rev-vdW-DF2 run on uncovered (10-10) surface of hexagonal wurtzite-type ZnO, ordered monolayer of the phosphonic acid C11H25O4P (R-PO(OH)2 → RPO3H* + H*, R = 11-hydroxyundecyl, H* on a surface anion), 3.98 molecules per nm², 2 per cell (remark: a proton has passed between the heads, so the equation gives their average form) finished: number of gauche bonds in the tails = 0 per cell, mean number of bonds to the surface = 1.5 per molecule, mean bond length from the molecule's O to the surface's Zn = 1.94 Å